## V2Sn2S5Se3 (Pm), As substituting for Se (site 2 of 3), 1 in 6
PBEsol+DMFT results
largest paramagnetic-state d-shell local moment at long times: 1.399 μB
largest instantaneous d-electron local moment: 2.160 μB

## K1 Na1 Pd1 S2 (Cmc2_1), (010) surface, 11.0 Å film
HSE06 results
ionisation energy: 4.24 eV

## Al4 Co1 Ru3 (I4/mmm), (100) surface, 8.3 Å film
vdW-DF-cx results
work function: 4.66 eV

## Ba1 Pt2 Zn4 (P4_2/mnm)
MACE-MPA-0 (machine-learned potential) results
lowest zone-center optical phonon frequency (negative if imaginary): 44.87 cm^-1